Calculated properties

chlorine transfer from adsorbed SiCl₂OCH(CH₂N(CH₃)₂)(CH₃) to the Ni/Si-terminated NiSi(111) surface leaving adsorbed SiClOCH(CH₂N(CH₃)₂)(CH₃) / optB88-vdW//rev-vdW-DF2 (remark: not checked against measurements) / reaction energy with each species adsorbed separately -0.59 eV
the reaction CF3C(O)CC(CF3)O* → CF2C(O)CC(CF3)O* + F* on Cu(111) / rev-vdW-DF2 (remark: not checked against measurements) / reaction energy with each species adsorbed separately 0.59 eV
amorphous SiO2 with 4.1 OH per nm², reaction O-H* + (O)2GaEt* → (O)3Ga* + C2H6 (later ligand exchange; following O-H* + GaEt3 → O-GaEt2* + C2H6 and then O-H* + O-GaEt2* → (O)2GaEt* + C2H6; the grafted Ga is bonded to two O of the surface), 1.45 nm² cell / rev-vdW-DF2//r²SCAN+rVV10 (remark: not checked against measurements; may be largely strain; one patch of a glass that a learned potential made) / reaction energy ΔEr to the isolated products 1.01 eV / ΔE(ads. products), pre-desorption reaction energy 0.73 eV / energy of desorption of the gaseous product 0.28 eV
Mo(110) (clean surface), reaction MoO2Cl2 → MoO2Cl* + Cl* at a full inhibitor layer of 1,2,4-triazole (bound by triazole → C2H3N3*; 2.6 per nm²), less one molecule per cell,, 1.54 nm² cell / r²SCAN+rVV10 (remark: not checked against measurements) / reaction energy with the products still adsorbed, referenced to the separated reactants -5.20 eV
*NH₃ → *NH₂ + *H on Ru(0001) predosed with oxygen to 11.8 atoms nm⁻², 1.02 nm² cell / rev-vdW-DF2 (remark: not checked against measurements) / reaction energy with each species adsorbed separately 1.33 eV
the reaction SiH2SiH2* → 2 SiH2* on Co/Si-terminated CoSi(100) precovered with 12.8 Si per nm², 1.17 nm² cell / rev-vdW-DF2 (remark: not checked against measurements; the surface itself rearranges) / reaction energy with each species adsorbed separately 0.15 eV
the reaction CH2OH* → HCHO* + H* on Si-terminated C54-TiSi2(111) / rev-vdW-DF2 (remark: not checked against measurements) / reaction energy with each species adsorbed separately -0.62 eV
α-AlF3(01-12) with one added AlF3 unit, ligand transfer F* + SiCl4 → Cl* + SiFCl3, which hands Cl to the added Al atom (originally bonded to 5 F; already with 2 Cl in place of as many F), 1.92 nm² cell / rev-vdW-DF2//r²SCAN+rVV10 (remark: not checked against measurements; other bonds change too) / reaction energy with products still adsorbed, relative to the separated reactants -0.54 eV
fluorinated α-Al2O3(0001), with 15.3 F per nm², ligand transfer F* + Si(CH3)4 → CH3* + SiF(CH3)3, which hands CH3 to a top Al atom (originally bonded to 3 O and 3 F), 1.37 nm² cell / RPBE//r²SCAN+rVV10 (remark: not checked against measurements; a surface atom is also pulled from its site; the product has a lower form) / ΔE_rxn (separated reactants → separated products) 1.74 eV / ΔE_des of the gaseous product 0.04 eV
GaN(0001), with three Cl for every four top Ga atoms, etch step *GaCl2 + *N + HF(g) + HF(g) → *GaCl2-F + *N-H + HF(g) (HF splitting its H-F bond over GaCl2 and N, with a second HF as the proton's relay), 1.05 nm² cell / r²SCAN+rVV10 (remark: not checked against measurements; other bonds change too; the polar slab has an unscreened field; the product isn't quite the equation's) / ΔE_rxn (separated reactants → separated products) 0.50 eV / reaction energy with products still adsorbed, relative to the separated reactants 0.29 eV
transfer of one hydrogen atom from adsorbed Mo(NH)(CO)₃ to the Mo/N-terminated β-Mo₂N(001) surface to leave adsorbed MoN(CO)₃ / optB88-vdW//rev-vdW-DF2 (remark: this method puts whole depositions too far uphill) / reaction energy with each species adsorbed separately 0.28 eV
fluorinated monoclinic HfO2(-111), with 18.3 F per nm², ligand transfer F* + AlCl(CH3)2 → CH3* + AlFCl(CH3), which hands CH3 to a top Hf atom (originally bonded to 5 F and 3 O; already with 2 CH3 in place of as many F), 1.31 nm² cell / r²SCAN+rVV10 (remark: not checked against measurements; a surface atom is also pulled from its site; the starting surface has a lower form; the surface is metastable, as it has a lower form) / ΔE_rxn (separated reactants → separated products) 1.20 eV / reaction energy with products still adsorbed, relative to the separated reactants -1.10 eV / ΔE_des of the gaseous product 2.29 eV
scission of CH₃CCH₂* into CH₃CCH* and H* on γ-TiAl(110) terminated by Al / rev-vdW-DF2 (remark: not checked against measurements) / reaction energy with each species adsorbed separately -0.74 eV
elementary step WCl₂* + * → WCl* + Cl* on tetragonal WSi₂(112) with Si termination / RPBE//rev-vdW-DF2 (remark: this method puts whole depositions too far uphill) / reaction energy with each species adsorbed separately -0.55 eV
amorphous Si₃N₄ with 4.3 NH₂ and 4.3 NH per 100 Å² of surface, reaction N-H* + MoCl5 → N-MoCl4* + HCl at a full inhibitor layer of butanoic acid (bound by nPrCOOH + NH2* → C4H7O2* + NH3; 4.3 per nm²), 1.16 nm² cell / HSE06-D3(BJ)//r²SCAN+rVV10 (remark: not checked against measurements; its edge-sharing tetrahedra may be unusually reactive; one patch of a glass that a learned potential made; the separated products may be too high; the slab has a lower form) / ΔE_rxn (separated reactants → separated products) -0.40 eV
reaction Ti(N(CH3)2)2(NH2)Cl2* → Ti(N(CH3)2)2(HCl)(NH)Cl* on N/Ti-terminated TiN(100) / rev-vdW-DF2 (remark: this method puts whole depositions too far uphill) / reaction energy with each species adsorbed separately 1.40 eV
Si(100)-(2×1), with one F on each dimer atom, etch step (*Si)2SiF2 + H(g) → (*Si)SiHF2 + *Si• (H• breaking the Si-Si back bond; once the site has reacted with 1 F2), 1.18 nm² cell / RPBE//r²SCAN+rVV10 (remark: not checked against measurements) / reaction energy from the separated reactants to the product -1.24 eV
conversion of adsorbed CH₃C(O)CHCHCHCH and adsorbed oxygen into adsorbed CH₃C(O)CHCHCHC and adsorbed OH on Rh(211) / r²SCAN+rVV10//rev-vdW-DF2 (remark: not checked against measurements; the slab's lower magnetic state isn't used) / reaction energy with each species adsorbed separately -0.79 eV
Ir(211): NCCN* → 2 CN* / rev-vdW-DF2 (remark: not checked against measurements) / reaction energy with each species adsorbed separately -1.45 eV
bond scission in MoO(OH)Cl₂* yielding MoO₂Cl₂* + H* on hexagonal MoSi₂(101̄1) terminated by Si atoms / rev-vdW-DF2 (remark: this method puts whole depositions too far uphill) / reaction energy with each species adsorbed separately -0.74 eV
W(110) (clean surface), reaction HfCp(NMe2)3 → C11H22HfN3* + H* (by C-H scission; HfCp(NMe2)3 = (cyclopentadienyl)tris(dimethylamido)hafnium) at a full inhibitor layer of trimethoxy(phenyl)silane (bound by SiPh(OMe)3 → SiC9H13O3* + ½ H2; 1.3 per nm²), less one molecule per cell,, 1.48 nm² cell / r²SCAN+rVV10 (remark: not checked against measurements; a spectator ligand has slipped on or left its metal) / reaction energy with the products still adsorbed, referenced to the separated reactants -2.63 eV
dissociation of adsorbed AlH(CH₃)₂ into Al(CH₃)₂* and H* on Al-terminated θ-CuAl₂(001) / rev-vdW-DF2 (remark: this method puts whole depositions too far uphill) / reaction energy with each species adsorbed separately 0.43 eV
reaction Al(acac)* → Al* + acac* on Al/Ir-terminated IrAl(110), acac: acetylacetonate / optB88-vdW//rev-vdW-DF2 (remark: this method puts whole depositions too far uphill) / reaction energy with each species adsorbed separately 1.55 eV
hydrogenated amorphous silicon-carbon alloy (a-SiC:H) with 42 at.% H (model composition Si₄₀C₄₄H₆₀), reaction Si-H + NH3 → Si-NH2 + H2 of one molecule with one Si-H bond, mean over 3 typical bonds / PBE0-D3(BJ) on r²SCAN+rVV10 geometries (remark: the same calculation in r2SCAN+rVV10 missed its lab check on reaction energies; the glass is a bond-switching model) / overall reaction energy from the separated molecule and glass to the reacted glass and gaseous by-product (negative if exothermic) 0.06 eV
TaF₅* + AlCl₂* → TaF₄* + AlCl₂F* step on the (110) surface of Al₃Ta with Al termination / RPBE//rev-vdW-DF2 (remark: this method puts whole depositions too far uphill) / reaction energy with each species adsorbed separately -0.92 eV
the reaction Al(CH3CH(CH2)CH3)(dmap)* → Al(CH3CH(CH2)CH3)* + dmap* on Al/Ni-terminated NiAl(110), dmap: 1-dimethylamino-2-propoxide / r²SCAN+rVV10//rev-vdW-DF2 (remark: this method puts whole depositions too far uphill) / reaction energy with each species adsorbed separately 0.84 eV
transformation of surface-bound Ta(NH₃)Cl₅ into surface-bound Ta(HCl)(NH₂)Cl₄ on the nitrogen-terminated (101̄1) face of epsilon-TaN / r²SCAN+rVV10//rev-vdW-DF2 (remark: this method puts whole depositions too far uphill) / reaction energy with each species adsorbed separately 3.14 eV
the reaction CH2C* → CH2* + C* on Pt(111) / rev-vdW-DF2 (remark: not checked against measurements) / reaction energy with each species adsorbed separately 0.64 eV
Si* + Nb(CH₃)₃Cl₂* → SiCl* + Nb(CH₃)₃Cl* on Si-terminated NbSi₂(101̄2) / rev-vdW-DF2 (remark: this method puts whole depositions too far uphill) / reaction energy with each species adsorbed separately -0.51 eV
reaction Pt(CH3)2(cod)* → Pt(CH2)(CH3)(cod)* + H* on Si-terminated PtSi(011) (axes b < a < c), cod: 1,5-cyclooctadiene / RPBE//rev-vdW-DF2 (remark: this method puts whole depositions too far uphill) / reaction energy with each species adsorbed separately -0.63 eV
disordered RuO₂ on Ru(0001) with an OH density of 3.8 nm⁻² (ruthenium native-oxide model), reaction [C2H3O2]* + Hf(NMe2)4 → NMe2* + [C2H3O2]Hf(NMe2)3* (Hf(NMe2)4 = tetrakis(dimethylamido)hafnium) at a full inhibitor layer of acetic acid (bound by AcOH + OH* → C2H3O2* + H2O; 3.8 per nm²), 1.57 nm² cell / optB88-vdW//r²SCAN+rVV10 (remark: not checked against measurements; its electronic state is in doubt; one patch of a glass that a learned potential made; other bonds change too) / reaction energy with the products still adsorbed, referenced to the separated reactants -1.71 eV
otherwise clean, 2×1-reconstructed (001) face of silicon with rebonded steps of type SB, reaction H* + H* → H2(g) (recombinative desorption) at the two atoms of the upper terrace's last dimer (Si-H and Ge-H), 4.73 nm² cell / RPBE//r²SCAN+rVV10 (remark: not checked against measurements; a structure isn't fully relaxed; its electronic state is in doubt; the steps were kept buckled, though a level form with spins is lower in some methods) / ΔE(ads. products), pre-desorption reaction energy 1.37 eV